compound & space group & system & theory & volume [Å³/atom] \\
\hline
CH3F2NOS & P-1, no. 2 & under biaxial strain of +2% in the (100) plane & r2SCAN+D3(BJ) & 11.4 \\
Ta2VFe3 intermetallic & R-3m, no. 166 & under biaxial strain of +1.5% in the (0001) plane & SevenNet-0 (machine-learned potential) & 13.6 \\